Simulation summary

When SrIn2Bi(100) surface in #59 (4.9 Å thick) is calculated with vdW-DF2, the DOS near EF (about ±0.2 eV) is 0.459 states/eV per atom.
We ran DFT-PBEsol on Mg3Y3Zn2Al in #189 and found that its DOS near EF (about ±0.2 eV) is 0.597 states/eV per atom.
We ran DFT-r2SCAN on Mg4La2PtPd(010) surface in #38 (6.4 Å thick) and found that its DOS near EF (about ±0.2 eV) is 0.655 states/eV per atom.
We ran MS-B86bl on TiIrAl2(100) surface in #119 (5.8 Å thick) and found that its DOS near EF (about ±0.2 eV) is 0.653 states/eV per atom.
When a film with its surfaces parallel to the (10-10) planes of PdAuSb2 (thickness ≈ 15 Å, Sn substituted for the outermost Sb) is calculated with optB86b-vdW, the DOS near EF (about ±0.2 eV) is 0.435 states/eV per atom.
We ran BEEF-vdW on SrFeCoSi2 in #119 and found that its DOS near EF (about ±0.2 eV) is 0.612 states/eV per atom.
We ran DFT-r2SCAN on Sc2FeCo3(10-10) surface in #194 (4.2 Å thick) and found that its DOS near EF (about ±0.2 eV) is 0.812 states/eV per atom, its spin polarization ratio near the Fermi energy is -48.43 % and its highest spin magnetic moment among all atomic sites is 2.827 μB.
We ran DFT-r2SCAN on the (010) surface of CrPdAs in Pnma (7.5 Å film) and found that its DOS near EF (about ±0.2 eV) is 0.519 states/eV per atom, its spin polarization ratio near the Fermi energy is 17.66 % and its highest spin magnetic moment among all atomic sites is 3.603 μB.
We ran DFT (LDA) on Sb4Se3Te3(010) surface in #71 (9.1 Å thick) and found that its DOS near EF (about ±0.2 eV) is 0.551 states/eV per atom.
We ran HISS on the (100) surface of ZrGa2Al in I-4m2 (3.9 Å film) (remark: doubtful) and found that its DOS near EF (about ±0.2 eV) is 0.314 states/eV per atom.
When Ti3AgTe6(11-20) surface in #148 (13.1 Å thick) is calculated with DFT-PBEsol, the DOS near EF (about ±0.2 eV) is 0.530 states/eV per atom.
When the (001) surface of rock-salt CrN in Fm-3m (4.1 Å film) is calculated with DFT-PBEsol (remark: not the ground state; doubtful), the DOS near EF (about ±0.2 eV) is 1.145 states/eV per atom and the highest spin magnetic moment among all atomic sites is 1.302 μB.
When TaWMo2(010) surface in #71 (9.0 Å thick) is calculated with r²SCAN+SOC, the DOS near EF (about ±0.2 eV) is 0.687 states/eV per atom.
When SrPdP(11-20) surface in #194 (10.2 Å thick) is calculated with DFT-r2SCAN, the DOS near EF (about ±0.2 eV) is 0.682 states/eV per atom.
When Ge6SiC in R3m is calculated with r²SCAN+SOC, the DOS near EF (about ±0.2 eV) is 0.058 states/eV per atom.
We ran r²SCAN+SOC on HfPd5Cu2 in #139 and found that its DOS near EF (about ±0.2 eV) is 0.209 states/eV per atom.
When Fe2CoNi3(11-20) surface in #164 (7.4 Å thick) is calculated with HSEsol (remark: doubtful: the cells may be in different spin or electronic states, so their differences needn't come from the stated change), the DOS near EF (about ±0.2 eV) is 0.280 states/eV per atom, the spin polarization ratio near the Fermi energy is -3.14 % and the highest spin magnetic moment among all atomic sites is 3.427 μB.
When YCu4Zn2(101) surface in #139 (11.6 Å thick) is calculated with HISS, the DOS near EF (about ±0.2 eV) is 0.397 states/eV per atom.
When Rh2Ga5(001) surface in #15 (10.7 Å thick) is calculated with DFT-PBEsol, the DOS near EF (about ±0.2 eV) is 0.300 states/eV per atom.
We ran BEEF-vdW on Ti5VRh6(001) surface in #71 (6.0 Å thick) and found that its DOS near EF (about ±0.2 eV) is 0.959 states/eV per atom.
We ran r²SCAN+rVV10 on MnNi2Zn(110) surface in #225 (6.0 Å thick) and found that its DOS near EF (about ±0.2 eV) is 0.497 states/eV per atom and its highest spin magnetic moment among all atomic sites is 4.016 μB.
When Sc2Se(100) surface in #62 (3.6 Å thick) is calculated with DFT-PBEsol, the DOS near EF (about ±0.2 eV) is 1.804 states/eV per atom.
When MnP-type IrSi(110) surface in #62 (8.4 Å thick) is calculated with r²SCAN+D3(BJ), the DOS near EF (about ±0.2 eV) is 0.438 states/eV per atom.
When the (100) surface of Ti2Ni2Al in P4/mbm (10.1 Å film) is calculated with DFT-PBEsol, the DOS near EF (about ±0.2 eV) is 0.999 states/eV per atom.
When CoNi2(0001) surface in #164 (6.0 Å thick) is calculated with r²SCAN-L, the DOS near EF (about ±0.2 eV) is 1.079 states/eV per atom, the spin polarization ratio near the Fermi energy is -72.58 % and the highest spin magnetic moment among all atomic sites is 1.796 μB.
When the (010) surface of Mn3Ru2CoAs3 in Amm2 (22.0 Å film) is calculated with DFT-r2SCAN, the DOS near EF (about ±0.2 eV) is 0.423 states/eV per atom, the spin polarization ratio near the Fermi energy is -3.64 % and the highest spin magnetic moment among all atomic sites is 4.097 μB.
We ran DFT-r2SCAN on InAlBSb3 in #44 and found that its DOS near EF (about ±0.2 eV) is 0.031 states/eV per atom.
We ran DFT-HSE06 on Ag2Cu7(11-20) surface in #148 (6.8 Å thick) and found that its DOS near EF (about ±0.2 eV) is 0.294 states/eV per atom.
When Ca3Ga4Al2(010) surface in #12 (6.6 Å thick) is calculated with HSEsol, the DOS near EF (about ±0.2 eV) is 0.358 states/eV per atom.
We ran DFT-r2SCAN on a film with its surfaces parallel to the (101) planes of Ag2In (~8 Å slab cut parallel to the {610} planes of the cubic parent structure) and found that its DOS near EF (about ±0.2 eV) is 0.352 states/eV per atom.
When Ca2Bi3(010) surface in #12 (9.0 Å thick) is calculated with DFT-r2SCAN, the DOS near EF (about ±0.2 eV) is 0.466 states/eV per atom.
When Mn3C2 in #167 is calculated with DFT-r2SCAN, the DOS near EF (about ±0.2 eV) is 0.261 states/eV per atom, the spin polarization ratio near the Fermi energy is -30.04 % and the highest spin magnetic moment among all atomic sites is 2.473 μB.